Computed values

Calculations on Ta substituting for Sc in ScGaAl in P-6m2 (1 in 12) with DFT (r2SCAN) (remark: doubtful) yield a substitution energy of 1.77 eV.
Calculations on a Li dopant on a Mg site (LiMg) (site 3 of 3) in AlMg2Pt3 in No. 65 (1-in-12 replacement) with DFT (PBEsol) yield a substitution energy of 0.28 eV.